Computed values

At the DFT-r2SCAN level, the (0001) SiGe surface (space group No. 187) (H-terminated 12.9 Å slab) shows an excess energy per unit surface area vs. the bulk and free H₂ molecules of 0.283 J m⁻².
According to DFT (LDA), the (110) zinc-blende SiC surface (H-terminated 9.3 Å slab) (remark: doubtful: it includes the strain energy of another functional's geometry) has an excess energy per unit surface area vs. the bulk and free H₂ molecules of -0.182 J m⁻².
At the RPBE level, the (001) Ge surface (H-terminated 10.0 Å slab) shows an excess energy per unit surface area vs. the bulk and free H₂ molecules of 0.637 J m⁻².
At the DFT (LDA) level, the (0001) hexagonal diamond Sn surface (space group No. 194) (H-terminated 15.4 Å slab) (remark: doubtful: it includes the strain energy of another functional's geometry) shows an excess energy per unit surface area vs. the bulk and free H₂ molecules of 0.330 J m⁻².